DFT results

- BCl3, 100 °C: PySCF (B3LYP, small basis) transition state energy E_TS on the oxide surface 0.41 eV, energy change for the reaction on oxide -0.56 eV, log10 of the oxide selectivity -3.69
- GeMe(tBu)(NMe2)2, 120 °C: PySCF (B3LYP, small basis) transition state energy E_TS on the oxide surface 0.41 eV, energy change for the reaction on oxide -0.69 eV, log10 of the oxide selectivity 13.4
- GeHMe2(NMe2), 100 °C: our DFT code (PBE-D3) transition state energy E_TS on the oxide surface -0.11 eV, energy change for the reaction on oxide -0.48 eV, log10 of the oxide selectivity 10.8
- SiH2Cl(NMe2), 200 °C: our DFT code (PBE-D3) transition state energy E_TS on the oxide surface 0.01 eV, energy change for the reaction on oxide -0.43 eV, log10 of the oxide selectivity 1.82